{"compound": "MgAuIn", "space_group": "F-43m, #216", "method": "hybrid DFT (HSE06)", "elastic constant C44 [GPa]": 21.49, "Poisson's ratio (Hill average)": 0.363, "longitudinal speed of sound in a polycrystal [km/s]": 3.431, "transverse speed of sound in a polycrystal [km/s]": 1.591, "elastic Debye temperature [K]": 188.7}
{"compound": "KAgCdSe2", "space_group": "P2/c, #13", "method": "optB88-vdW", "formation energy [eV per atom]": -0.70}
{"compound": "Ga2BP3", "space_group": "Cmc21, #36", "method": "PET-MAD-S 1.6 (machine-learned potential)", "volume [Å³ per atom]": 16.9}
{"compound": "Si3Te4", "space_group": "R-3m, #166", "method": "vdW-DF-C09", "remark": "doubtful", "density of states within about 0.2 eV of the Fermi level [states/eV per atom]": 0.477}
{"compound": "BaZn2GaSn", "space_group": "I4mm", "method": "optPBE-vdW", "formation energy [eV per atom]": -0.42}
{"compound": "HgZn4S5", "space_group": "I-4, #82", "system": "(001)-plane biaxial strain: -0.8%", "method": "DFT-PBEsol", "lowest optical phonon at the zone centre (negative if imaginary) [cm⁻¹]": 55.95, "mean electronic relative permittivity": 6.768, "long-wavelength refractive index (mean over directions)": 2.602}
{"compound": "TiAu2", "space_group": "I4/mmm, #139", "method": "DFT (LDA)", "density of states within about 0.2 eV of the Fermi level [states/eV per atom]": 0.700, "mean Fermi velocity [10⁵ m/s]": 1.630, "largest spin moment on one atom [μB]": 0.000}
{"compound": "YAgHfS4", "space_group": "Imma, #74", "method": "PET-OMAD-S+D3(BJ) (machine-learned potential)", "lowest optical phonon at the zone centre (negative if imaginary) [cm⁻¹]": 40.03}
{"compound": "MgAgZn", "space_group": "I4mm, #107", "method": "DFT (r2SCAN)", "remark": "doubtful", "resistivity times mean free path, ρλ (along c) [10⁻¹⁶ Ω m²]": 12.51}
{"compound": "BaPt3Ge2", "space_group": "P6/mmm, #191", "method": "DFT (r2SCAN)", "remark": "doubtful", "density of states within about 0.2 eV of the Fermi level [states/eV per atom]": 0.535}
{"compound": "zinc-blende copper(I) bromide", "method": "LAK", "computed band gap [eV]": 1.02, "experiment": "band gap = 3.08 eV (direct)"}
{"compound": "Mg2Si2PSbAs2", "space_group": "C2", "method": "SevenNet-l3i5 (machine-learned potential)", "volume [Å³ per atom]": 24.8}